Computed values

At the PBEsol level, randomly placed Mo vacancies in MoSi$_{2}$ (I4/mmm, No. 139) (5.8 per 100 lattice sites, or 17% of the Mo sites) shows a typical Mo–Mo NN distance of 3.14 Å, a typical separation of Mo from its nearest Si neighbour of 2.56 Å and a typical Si–Si NN distance of 2.55 Å.